First-principles data

a hexagonal YGa2 (0001)/cubic rubidium hexachlorostannate (111) stack was studied in r2SCAN+rVV10, where its interface dipole potential step ΔV equals 0.45 eV.